Simulation summary

Formula	Symmetry	System	Functional	Remark	Result
RbAgF2	R-3m	-	PBEsol	-	static permittivity 3.9
BaSr2Cd2O5	C2/m	-	r²SCAN	-	density 6.361 g/cm³; mean distance to the nearest neighbour 2.430 Å; lattice constant a 11.75 Å; lattice constant b 3.547 Å; lattice constant c 8.774 Å; β of the conventional cell 118.2 °
trigonal TiSi<sub>2</sub>C<sub>3</sub>	P3m1	P = 20 GPa	PBEsol	-	volume 10.2 Å³/atom
monoclinic ordered SrSe<sub>0.6</sub>S<sub>0.2</sub>Te<sub>0.2</sub>	Cm	-	DD-r2SCANH	-	computed band gap 3.65 eV
tetragonal Ta<sub>3</sub>ZrW<sub>2</sub>	P4/mmm	in the unit cell of Ta<sub>3</sub>NbW<sub>2</sub>	HSE12	without LO-TO splitting	top optical phonon 211 cm-1
monoclinic Ag<sub>2</sub>CdGeTe<sub>3</sub>Se	Cm	-	MACE-MPA-0 (machine-learned potential)	-	energy of formation -0.24 eV/atom
MgTiRhAl	F-43m	-	mTASK	-	mean electron mass 1.49 m_e
orthorhombic La<sub>2</sub>PdIrGa<sub>4</sub>	Amm2	-	vdW-DF-cx	-	density of states within about 0.2 eV of the Fermi level 0.631 states/eV per atom
monoclinic ordered MgSi<sub>0.5</sub>Ge<sub>0.5</sub>N<sub>2</sub>	Pc	-	PET-MAD-S 1.6 (machine-learned potential)	-	volume 11.2 Å³/atom
monoclinic Cu<sub>2</sub>HgGeTe<sub>2</sub>SSe	Cm	under uniaxial strain of +2.4% in the [001] direction	PBEsol	-	lowest optical phonon at the zone centre (negative if imaginary) 31.72 cm⁻¹
rhombohedral ordered Cs<sub>1.5</sub>Li<sub>1.5</sub>P	R-3m	-	r2SCAN+D3(BJ)-ATM	without LO-TO splitting	top optical phonon 538 cm-1
AgScSiSe4	I-4	-	PET-MAD-S 1.6 (machine-learned potential)	-	elastic constant C44 14.40 GPa; Poisson's ratio (Hill average) 0.331; longitudinal speed of sound in a polycrystal 3.204 km/s; transverse speed of sound in a polycrystal 1.610 km/s; elastic Debye temperature 181.2 K
TlBiSTe	R3m	-	RPA@r2SCAN	-	energy of formation -0.43 eV/atom
Cu2Ge2STe3	R3m	-	MN12-SX	-	computed band gap 0.00 eV
trigonal ZnCd<sub>2</sub>Hg<sub>3</sub>Te<sub>6</sub>	P3m1	-	HSE06	-	computed band gap 0.59 eV
orthorhombic TaVGa	Imma	under biaxial strain of -1% in the (100) plane	HSE06	-	lowest optical phonon at the zone centre (negative if imaginary) 120.9 cm⁻¹